First-principles data

TiIr2Al (I4/mmm); HSE06 hybrid DFT; theoretical band-gap energy: 0.0 eV
AlSiCN (P3m1), +1.2% equibiaxial strain in (0001); r2SCAN meta-GGA; theoretical band-gap energy: 4.0 eV
half-Heusler NbIrSn; WC; theoretical band-gap energy: 0.6 eV
Cd5SSeTe3 (Cm); r2SCAN meta-GGA; theoretical band-gap energy: 0.8 eV
YLuCu2Te4 (P2/m); HSE06 hybrid DFT; theoretical band-gap energy: 1.0 eV
In4NAs3 (R3m), (0001)-plane biaxial strain: -2.4%, cell clamped out of plane; HSE06 hybrid DFT; theoretical band-gap energy: 0.0 eV
Zn3Cd2In2S8 (F222), -1.2% biaxial strain in the (001) plane; HSE06 hybrid DFT; theoretical band-gap energy: 2.3 eV
Cs4AuCuAs2 (C2/m); GW (G₀W₀@r²SCAN); theoretical band-gap energy: 1.7 eV
Ga4Al3P3Sb4 (R3m), shear strain of +6.75% between the [0001] and [1-100] directions; HSE06 hybrid DFT; theoretical band-gap energy: 0.2 eV
Ni5Ag (P4/mmm), at the lattice parameters of Pd5Ag; HSE06 hybrid DFT; theoretical band-gap energy: 0.0 eV
SrCaSc4O8 (F-43m); HSE06 hybrid DFT; theoretical band-gap energy: 5.4 eV
TiAgCu2 (I4/mmm), on the lattice of TiRhCu2; GGA-PBEsol; theoretical band-gap energy: 0.0 eV